MS2 run on K₂NaCoF₆ [F4̄3m] finished: magnetic moment = 0.40 Bohr magnetons per atom
HSE run on AgBiPCl, sheet, under +1% of biaxial strain in its plane finished: computed maximum gap around the Fermi energy = 0.610 eV, computed energy gap between occupied and unoccupied states = 0.610 eV
r²SCAN run on In₂Ga₂P₃Bi [Cm] (remark: doubtful) finished: D(E) averaged from about 0.2 eV below to about 0.2 eV above E_F = 0.046 states/eV per atom
r²SCAN run on Na₄Zn₃HgAs₄ [I4̄2m] finished: formation energy = -0.46 eV/atom
GGA-PBE run on TaWCN [Pmm2], neutral missing W atom, 32-atom host supercell finished: average outward movement of the atoms coordinating the defect site = 0.117 Å, maximum displacement of a host atom from its unrelaxed position = 0.141 Å
GGA-PBE run on CdInAlO4 [R3m], neutral In vacancy, 28-atom cell finished: net magnetic moment of the simulation cell (spin only) = 3 μB, maximum site-projected spin moment = 0.410 μB
GGA-PBEsol run on PbScAlSnO₆ [R3] finished: hole effective mass m_h* harmonically averaged over directions = 1.796 mₑ, excess enthalpy over a mechanical mixture of R3 PbAl₂SnO₆ and R3 PbSc₂SnO₆ = -11.41 meV/atom
GGA-PBE run on Fe₂Ni₄LiZnAl₄ [Pm] finished: ρ = 6.124 g/cm^3, avg. NN distance r_NN = 2.468 Å, lattice parameter a = 6.357 Å, cell length b = 2.914 Å, c = 8.091 Å, ∠(a, c) of the conventional cell = 107.7 deg
GGA-PBEsol run on Au2Ag [Immm], neutral Ag interstitial, 27-atom cell finished: maximum displacement of a host atom from its unrelaxed position = 0.464 Å
LDA run on ZnTiMoO6 [Cm], (010) surface, 7.3 Å film finished: ionisation energy = 7.08 eV
GGA-PBE run on HfZrTi2N4 [I-4m2] finished: D(E) averaged from about 0.4 eV below to about 0.4 eV above E_F = 0.417 states/eV per atom
HSEsol run on AlSb (aluminum antimonide) [F4̄3m], neutral missing Sb atom, 32-atom host supercell finished: computed energy gap between occupied and unoccupied states = 0.000 eV
LDA run on alpha-SnS [Pnma], (010) surface, 8.0 Å film finished: ionisation energy = 5.20 eV; vs experimental value: SnS (Pnma): ionisation energy = 4.71 eV (single crystal, 300 K, XPS)
GGA-PBE run on Si₂GeC [Ama2] finished: D(E) averaged from about 0.4 eV below to about 0.4 eV above E_F = 0.157 states/eV per atom, excess enthalpy over a mechanical mixture of Ama2 SiGe and Ama2 SiC = -121.2 meV/atom
r²SCAN+rVV10 run on Sn₂GeSi₉ [P31m], neutral Cu interstitial, 36-atom supercell, referenced to the pure elements finished: ΔE_f = 1.45 eV
GGA-PBEsol run on SnO₂ (tin dioxide) [P3₂21] finished: maximum phonon frequency at Γ (simulation cell) = 751.6 cm-1
SCAN run on Si₂GeSn [R3m], Sb incorporated on the Ge sublattice, biaxial ε_∥ = -2.4% on (0001), 25% Sb finished: D(E) averaged from about 0.4 eV below to about 0.4 eV above E_F = 0.160 states/eV per atom
HSE06@PBE run on wolframite-type zinc tungstate(0 1 0) surface, 11.4 Å thick film finished: electron affinity = 3.57 eV
GGA-PBE run on HfTiO₄ (hafnium titanate) [Pc], (0 1 0) surface plane, 10.0 Å thick film finished: E_surf = 1.29 J/m^2
r²SCAN+D4 run on In₄Ga₁₂Te₄SbSe₁₁ [P3m1] (remark: doubtful: the moment doesn't fit the electron count, so bands are partly filled on this k-mesh) finished: maximum site-projected spin moment = 0.048 μB
GGA-PBEsol run on Fe₂SiP(0 1 0) surface [Pmc2₁], 17.7 Å thick film (remark: doubtful) finished: E_surf = 3.53 J/m^2
GGA-PBE run on GaAl₃O₆ [R3], Sn incorporated on the Ga sublattice, 1 in every 4 substituted finished: substitution energy E_sub = 3.36 eV
r²SCAN run on Zn7Ag [P-6m2] finished: ρ = 8.108 g/cm^3, avg. NN distance r_NN = 2.709 Å, lattice parameter a = 5.456 Å, c = 4.493 Å, average distance between Zn and its 12 nearest neighbours = 2.735 Å, average distance between Ag and its 12 nearest neighbours = 2.743 Å
GGA-PBEsol run on TaN (tantalum nitride) [P6₃/mmc], (101̄0) surface plane, 5.0 Å thick film finished: D(E) averaged from about 0.2 eV below to about 0.2 eV above E_F = 0.593 states/eV per atom